Simulation summary

L12 Pt3Sn (Pm-3m)
functional: WC
computed band gap: 0.0 eV

SnPtO4 (Cmmm)
functional: MACE-MPA-0 (machine-learned potential)
ΔE_f: -1.2 eV atom⁻¹

Ag2Zn2TeO6 (C2/m), (010)-oriented surface, film 9.2 angstroms in thickness
functional: PBEsol
EA: 4.4 eV

Ca2Au2Al (C2/c)
functional: PET-OMat-S (machine-learned potential)
Hill-averaged shear modulus G_H: 20.79 GPa
VRH-averaged elastic modulus E: 55.27 GPa
Poisson's ratio (Voigt–Reuss–Hill average): 0.329
v_L (polycrystal): 3.422 km s⁻¹
polycrystalline transverse sound velocity: 1.726 km s⁻¹
elastic Debye temperature θ_D: 200.2 K